{"compound": "a bilayer of SnSSe (S-Sn-Se from the bottom) on ZrS2 in AbC AcB stacking", "system": "sites lettered from the bottom, anions in capitals, strained to a common lattice", "method": "DFT (LDA)", "remark": "not checked against measurements", "van der Waals gap (distance between facing atomic planes) [Å]": 2.774, "out-of-plane potential difference (top minus bottom, in vacuum) [mV]": 336.7, "in-plane rigid-layer mode frequency [cm-1]": 19.8, "layer-breathing phonon frequency with the layers treated as rigid [cm-1]": 38.7}
{"compound": "bilayer with ZrSe2 below and ZrSSe above, AbC AcB stacking, ZrSSe layered Se-Zr-S from the bottom", "system": "stacking sequence read from the bottom up, capital letters denote anions, lattice-matched by strain", "method": "DFT (LDA)", "remark": "not checked against measurements; rough, as the gap is nearly or fully closed", "van der Waals gap (distance between facing atomic planes) [Å]": 2.916, "out-of-plane potential difference (top minus bottom, in vacuum) [mV]": 188.9, "in-plane rigid-layer mode frequency [cm-1]": 15.3, "layer-breathing phonon frequency with the layers treated as rigid [cm-1]": 37.0}
{"compound": "bilayer MgBr2 at 0° twist with the stacking sequence AbC AbC", "system": "stacking sequence read from the bottom up, capital letters denote anions", "method": "optB86b-vdW", "remark": "not checked against measurements; sensitive to the choice of valence shells", "van der Waals gap (distance between facing atomic planes) [Å]": 3.247}
{"compound": "bilayer of WSiGeN4 (N-Ge-N-W-N-Si-N from the bottom) on WSi2N4 in AbBcBbA BcCaCcB stacking", "system": "stacking sequence read from the bottom up, capital letters denote anions, lattice-matched by strain", "method": "optB86b-vdW", "remark": "not checked against measurements", "van der Waals gap (distance between facing atomic planes) [Å]": 2.914, "out-of-plane potential difference (top minus bottom, in vacuum) [mV]": 674.5, "in-plane rigid-layer mode frequency [cm-1]": 15.5, "layer-breathing phonon frequency with the layers treated as rigid [cm-1]": 26.5}
{"compound": "a bilayer of GaSe-type GaInTe2 (Te-Ga-In-Te from the bottom) on GaSe-type GaInTe2 (Te-In-Ga-Te from the bottom) in AbbA BccB stacking", "system": "sites lettered from the bottom, anions in capitals", "method": "DFT (LDA)", "remark": "not checked against measurements", "van der Waals gap (distance between facing atomic planes) [Å]": 3.188, "out-of-plane potential difference (top minus bottom, in vacuum) [mV]": -71.7, "in-plane rigid-layer mode frequency [cm-1]": 14.5, "layer-breathing phonon frequency with the layers treated as rigid [cm-1]": 22.0, "atom-averaged electrostatic potential of the upper layer minus that of the lower layer [mV]": -74.9}
{"compound": "parallel bilayer of CdI2-type ZnCl2 on GaS in AbbA BcA stacking", "system": "stacking sequence read from the bottom up, capital letters denote anions, lattice-matched by strain", "method": "optB86b-vdW", "remark": "not checked against measurements", "van der Waals gap (distance between facing atomic planes) [Å]": 3.122, "out-of-plane potential difference (top minus bottom, in vacuum) [mV]": 72.7, "in-plane rigid-layer mode frequency [cm-1]": 16.4, "layer-breathing phonon frequency with the layers treated as rigid [cm-1]": 34.0}
{"compound": "bilayer of MoSiGeN4 (N-Si-N-Mo-N-Ge-N from the bottom) on WSi2N4 in AbBcBbA BaAcAaB stacking", "system": "stacking sequence read from the bottom up, capital letters denote anions, lattice-matched by strain", "method": "r2SCAN+rVV10", "remark": "not checked against measurements", "van der Waals gap (distance between facing atomic planes) [Å]": 2.884, "out-of-plane potential difference (top minus bottom, in vacuum) [mV]": -578.2, "in-plane rigid-layer mode frequency [cm-1]": 22.8, "layer-breathing phonon frequency with the layers treated as rigid [cm-1]": 31.6, "interlayer charge transfer (electrons moved from the lower to the upper layer) [×10¹² cm⁻²]": 0.03}
{"compound": "parallel bilayer of CdI2-type CaCl2 in AbC AbC stacking", "system": "stacking sequence read from the bottom up, capital letters denote anions", "method": "optB86b-vdW", "remark": "not checked against measurements", "van der Waals gap (distance between facing atomic planes) [Å]": 2.960, "in-plane rigid-layer mode frequency [cm-1]": 20.1, "layer-breathing phonon frequency with the layers treated as rigid [cm-1]": 38.8}
{"compound": "PtSe2-supported PtSSe layer (S-Pt-Se bottom to top) in AbC AbC registry", "system": "stacking sequence read from the bottom up, capital letters denote anions, lattice-matched by strain", "method": "rev-vdW-DF2", "remark": "not checked against measurements; sensitive to the choice of valence shells", "van der Waals gap (distance between facing atomic planes) [Å]": 2.443}
{"compound": "a bilayer of α-In2Se3-type Ga2Te3 (fourfold side down) in AbBcA BaAcB stacking", "system": "sites lettered from the bottom, anions in capitals", "method": "optB86b-vdW", "remark": "not checked against measurements; rough, as the gap is nearly or fully closed; a layer's own planes slip at some shifts, so it may keep its form only by symmetry; sensitive to the choice of valence shells", "van der Waals gap (distance between facing atomic planes) [Å]": 3.283}
{"compound": "bilayer of ZrSSe (S-Zr-Se from the bottom) in AbC AcB stacking", "system": "stacking sequence read from the bottom up, capital letters denote anions", "method": "rev-vdW-DF2", "remark": "not checked against measurements; sensitive to the choice of valence shells", "van der Waals gap (distance between facing atomic planes) [Å]": 3.038}
{"compound": "parallel bilayer of CdI2-type ZnI2 in AbC AbC stacking", "system": "stacking sequence read from the bottom up, capital letters denote anions", "method": "optB86b-vdW", "remark": "not checked against measurements; sensitive to the choice of valence shells", "van der Waals gap (distance between facing atomic planes) [Å]": 3.494}
{"compound": "bilayer of GaSe-type GaInS2 (S-In-Ga-S from the bottom) on SnS2 in AbC AccA stacking", "system": "stacking sequence read from the bottom up, capital letters denote anions, lattice-matched by strain", "method": "optB86b-vdW", "remark": "not checked against measurements", "van der Waals gap (distance between facing atomic planes) [Å]": 2.985, "out-of-plane potential difference (top minus bottom, in vacuum) [mV]": 419.3, "in-plane rigid-layer mode frequency [cm-1]": 17.3, "layer-breathing phonon frequency with the layers treated as rigid [cm-1]": 30.7}
{"compound": "bilayer of GaSe-type Ga2SSe (Se-Ga-Ga-S from the bottom) on GaS in AbbA BaaB stacking", "system": "stacking sequence read from the bottom up, capital letters denote anions, lattice-matched by strain", "method": "r2SCAN+rVV10", "remark": "not checked against measurements", "van der Waals gap (distance between facing atomic planes) [Å]": 3.277, "out-of-plane potential difference (top minus bottom, in vacuum) [mV]": -207.1, "in-plane rigid-layer mode frequency [cm-1]": 14.6, "layer-breathing phonon frequency with the layers treated as rigid [cm-1]": 29.1, "interlayer charge transfer (electrons moved from the lower to the upper layer) [×10¹² cm⁻²]": -0.23}
{"compound": "parallel (P) GaSe-type InS on ZrSe2, stacked AbC AbbA from bottom to top", "system": "stacking sequence read from the bottom up, capital letters denote anions, lattice-matched by strain", "method": "optB86b-vdW", "remark": "not checked against measurements; sensitive to the choice of valence shells", "van der Waals gap (distance between facing atomic planes) [Å]": 2.943}
{"compound": "a parallel bilayer of MoSi2N4 in AbBcBbA BcCaCcB stacking", "system": "under a vertical pressure of 2 GPa, sites lettered from the bottom, anions in capitals", "method": "optB86b-vdW", "remark": "not checked against measurements", "van der Waals gap (distance between facing atomic planes) [Å]": 2.825, "out-of-plane potential difference (top minus bottom, in vacuum) [mV]": 201.1, "in-plane rigid-layer mode frequency [cm-1]": 22.3, "layer-breathing phonon frequency with the layers treated as rigid [cm-1]": 43.0, "atom-averaged electrostatic potential of the upper layer minus that of the lower layer [mV]": 196.0}
{"compound": "parallel two-layer stack with GaS (AbbA) below and MgCl2 (BcA) above", "system": "stacking sequence read from the bottom up, capital letters denote anions, lattice-matched by strain", "method": "r2SCAN+rVV10", "remark": "not checked against measurements", "van der Waals gap (distance between facing atomic planes) [Å]": 3.186, "out-of-plane potential difference (top minus bottom, in vacuum) [mV]": 98.5, "in-plane rigid-layer mode frequency [cm-1]": 17.9, "layer-breathing phonon frequency with the layers treated as rigid [cm-1]": 36.9, "interlayer charge transfer (electrons moved from the lower to the upper layer) [×10¹² cm⁻²]": -2.29}
{"compound": "bilayer of HfSSe (S-Hf-Se from the bottom) on HfSSe (Se-Hf-S from the bottom) in AcB CbA stacking", "system": "stacking sequence read from the bottom up, capital letters denote anions", "method": "rev-vdW-DF2", "remark": "not checked against measurements; sensitive to the choice of valence shells", "van der Waals gap (distance between facing atomic planes) [Å]": 3.095}
{"compound": "a bilayer of SnSSe (S-Sn-Se from the bottom) on SnS2 in AbC AcB stacking", "system": "sites lettered from the bottom, anions in capitals, strained to a common lattice", "method": "optB86b-vdW", "remark": "not checked against measurements; sensitive to the choice of valence shells", "van der Waals gap (distance between facing atomic planes) [Å]": 2.928}
{"compound": "In2S3/In2S3 bilayer with α-In2Se3-type layers, octahedral sides outward and stacking sequence AcBbA BcCaB", "system": "at 1 GPa vertical pressure, sites listed from the bottom up, capitals for anions", "method": "r2SCAN+rVV10", "remark": "not checked against measurements; a layer's own planes slip at some shifts, so it may keep its form only by symmetry", "van der Waals gap (distance between facing atomic planes) [Å]": 2.867, "out-of-plane potential difference (top minus bottom, in vacuum) [mV]": 23.7, "in-plane rigid-layer mode frequency [cm-1]": 18.2, "layer-breathing phonon frequency with the layers treated as rigid [cm-1]": 31.9, "atom-averaged electrostatic potential of the upper layer minus that of the lower layer [mV]": 23.0, "interlayer charge transfer (electrons moved from the lower to the upper layer) [×10¹² cm⁻²]": 0.00}
{"compound": "a parallel bilayer of CdI2-type ZnBr2 on SnSe2 in AbC AbC stacking", "system": "sites lettered from the bottom, anions in capitals, strained to a common lattice", "method": "r2SCAN+rVV10", "remark": "not checked against measurements", "van der Waals gap (distance between facing atomic planes) [Å]": 3.261, "out-of-plane potential difference (top minus bottom, in vacuum) [mV]": 94.2, "layer-breathing phonon frequency with the layers treated as rigid [cm-1]": 26.6, "interlayer charge transfer (electrons moved from the lower to the upper layer) [×10¹² cm⁻²]": -2.61}